DFT results

formula, case, functional, remark, result
amorphous SiO₂ with 4.1 OH per 100 Å² of surface, "reaction O-H* + HfCp2Cl2 → O-Hf(C5H5)Cl2* + CpH (HfCp2Cl2 = dichlorobis(cyclopentadienyl)hafnium) at a full inhibitor layer of bis(dimethylamino)dimethylsilane (bound by SiMe2(NMe2)2 + H* → SiC4H12N* + C2H7N; 2.1 per nm²), 1.45 nm² supercell, gas pressure 10 Pa", transition-state theory on rev-vdW-DF2//r2SCAN+rVV10, not checked against measurements; one patch of a glass that a learned potential made; the slab has a lower form; with estimated vibrations, "log10 of the net rate per site in s⁻¹, ignoring competing reactions (150 °C) -23.1; log10 of the net rate per site in s⁻¹, ignoring competing reactions (250 °C) -19.3; log10 of the net rate per site in s⁻¹, ignoring competing reactions (350 °C) -16.7"
amorphous Si3N4 with 4.3 NH2 and 4.3 NH per nm², "reaction [C2H2N3]* + Ru(tmm)(CO)3 → [C2H2N3]Ru(tmm)(CO)2* + CO (Ru(tmm)(CO)3 = tricarbonyl(trimethylenemethane)ruthenium) at a full inhibitor layer of 1,2,4-triazole (bound by triazole + NH2* → C2H2N3* + NH3; 3.4 per nm²), less one molecule per cell,, 1.16 nm² cell, gas at 10 Pa", transition-state theory on rev-vdW-DF2//r2SCAN+rVV10, "not checked against measurements; from a constrained structure, not a true saddle; its edge-sharing tetrahedra may be unusually reactive; one patch of a glass that a learned potential made; the separated products may be too high; the slab has a lower form; with estimated vibrations", "log10 of the net rate per site in s⁻¹, ignoring competing reactions (150 °C) -5.3; log10 of the net rate per site in s⁻¹, ignoring competing reactions (250 °C) -4.3; log10 of the net rate per site in s⁻¹, ignoring competing reactions (350 °C) -3.6"
clean Ru(0001) surface, "reaction [C6H15O3Si]* + Ru(EtCp)2 → EtCp* + [C6H15O3Si]Ru(EtCp)* (Ru(EtCp)2 = bis(ethylcyclopentadienyl)ruthenium) at a full inhibitor layer of trimethoxy(propyl)silane (bound by Si(nPr)(OMe)3 → SiC6H15O3* + ½ H2; 1.9 per nm²), 1.57 nm² supercell, gas pressure 10 Pa", transition-state theory on rev-vdW-DF2//r2SCAN+rVV10, "not checked against measurements; a higher saddle may lie on the way; the product can fall back, so it assumes a further step that takes 1 s; with estimated vibrations", "log10 of the net rate per site in s⁻¹, ignoring competing reactions (150 °C) -38.7; log10 of the net rate per site in s⁻¹, ignoring competing reactions (250 °C) -34.1; log10 of the net rate per site in s⁻¹, ignoring competing reactions (350 °C) -31.0"
bare W(110), "reaction OctPO3H2 → C8H18O3P* + H* (by C-H scission; OctPO3H2 = octylphosphonic acid), 1.48 nm² cell, gas at 10 Pa", transition-state theory on rev-vdW-DF2//r2SCAN+rVV10, this method missed its lab check on sticking probabilities; assumes that the H is carried off; crowded by its periodic images; with estimated vibrations, "log10 of the net rate per site in s⁻¹, ignoring competing reactions (150 °C) 4.2; log10 of the net rate per site in s⁻¹, ignoring competing reactions (250 °C) 4.2; log10 of the net rate per site in s⁻¹, ignoring competing reactions (350 °C) 4.2; log10 of the net rate per site in s⁻¹, ignoring competing reactions (450 °C) 4.1"
amorphous HfO₂ with 6.7 OH per 100 Å² of surface, "reaction O-H* + MoCl5 → O-MoCl4* + HCl at a full inhibitor layer of acetic acid (bound by AcOH + OH* → C2H3O2* + H2O; 6.7 per nm²), less one molecule per cell,, 1.19 nm² supercell, gas pressure 10 Pa", transition-state theory on rev-vdW-DF2//r2SCAN+rVV10, "not checked against measurements; a surface atom is drawn up, over an unknown barrier; from a constrained structure, not a true saddle; one patch of a glass that a learned potential made; other bonds change too; with estimated vibrations", "log10 of the net rate per site in s⁻¹, ignoring competing reactions (250 °C) -19.0; log10 of the net rate per site in s⁻¹, ignoring competing reactions (400 °C) -15.2; log10 of the net rate per site in s⁻¹, ignoring competing reactions (550 °C) -12.8"
clean Cu(111) surface, "reaction Ru(EtCp)2 → C14H17Ru* + H* (by C-H scission; Ru(EtCp)2 = bis(ethylcyclopentadienyl)ruthenium) at a full inhibitor layer of 3-hexyne (bound by hexyne → C6H9* + ½ H2; 2.7 per nm²), less one molecule per cell,, 1.48 nm² supercell, gas pressure 10 Pa", transition-state theory on r2SCAN+rVV10, "not checked against measurements; assumes that the H is carried off; the inhibitors move aside, over an unknown barrier; with estimated vibrations", "log10 of the net rate per site in s⁻¹, ignoring competing reactions (150 °C) -6.2; log10 of the net rate per site in s⁻¹, ignoring competing reactions (250 °C) -5.2; log10 of the net rate per site in s⁻¹, ignoring competing reactions (350 °C) -4.4"